DFT results

We ran r²SCAN with independent particles and HSE06's gap, at 589 nm on W2Sb3O9(BO3) (P1) and found that its Δn at 589 nm (for hν < direct Eg) is 0.093 and its refractive index at 589 nm (for photon energies below the direct gap) is 2.16. We ran r2SCAN on BiGa(BO3)2 (C2) and found that its calculated density is 4.98 g cm⁻³ and its E_coh is 5.60 eV/atom. We ran PET-OMAD, anharmonic (SCPH), at 300 K (on a structure that the potential relaxed and DFT didn't) on PbHgF4 (R-3m) (temperature: 300) and found that its mean atomic volume at 300 K by SCPH with a machine-learned force field (MLFF) is 15.94 Å3/atom. When Pd5TlSe (No. 123) is calculated with r2SCAN, the intraband plasma energy at the r2SCAN level is 3.45 eV, the line resistivity at 8 nm linewidth and 300 K (square cross-section, r2SCAN) is 42.9 μΩ-cm, the Ziman resistivity ρe-ph at T = 77 K is 5.81 μΩ-cm, the r2SCAN relative temperature coefficient of the electron-phonon resistivity, d(ln ρ)/dT, at 300 K is 0.35 % per K, the r2SCAN Drude scattering time τ at 300 K is 13.5 fs and the ratio of the largest to the smallest principal resistivity calculated with r2SCAN is 1.36. When CaZn2Al2 (No. 139) is calculated with PBEsol, the electrical resistivity due to phonon scattering at 300 K along the least resistive direction is 7.74 μΩ-cm, the ρ_max/ρ_min over crystal directions is 1.26 and the resistivity of a square wire of width 8 nm at 300 K is 20.0 μΩ-cm. We ran r2SCAN on PrMgPd2 (No. 123) (remark: 4f moments left out) and found that its magnetic moment per atom is 0.0 μB/atom. We ran r2SCAN on filled skutterudite BaFe4As12 and found that its E_f is -0.3 eV/atom. When sulvanite copper niobium selenide is calculated with DD-r²SCANH with spin-orbit coupling, the Eg^dir − Eg (DD-r2SCANH) is 0.54 eV. When TiNiBe2 (No. 123) is calculated with r2SCAN, the magnetic moment per atom is 0.2 μB/atom. When LuTeCl (No. 59) is calculated with an independent-particle absorption spectrum (r²SCAN+D4, shifted to HSE06's gap), the IPA optical dielectric constant is 5.60, the Δn(ω→0) in the IPA is 0.391, the static refractive index in the independent-particle approximation is 2.37 and the calculated absorption onset relative to the band gap is 1.04 eV. When Zn2BeSi2O7 (No. 113) is calculated with r2SCAN, the calculated density is 4.07 g cm⁻³ and the E_coh is 5.40 eV/atom. When β-cadmium uranate is calculated with DD-r²SCANH with spin-orbit coupling, the Eg^dir − Eg (DD-r2SCANH) is 0.05 eV.